cubic Al₂Ca (Fd-3m), random distribution of Al on the Ca sublattice, 5.9 per 100 lattice sites, or 18% of the Ca sites by DFT-PBEsol => minimum Ca–Ca nearest-neighbor distance 3.38 Å, minimum Ca–Al nearest-neighbor distance 3.14 Å, minimum Al–Al nearest-neighbor distance 2.69 Å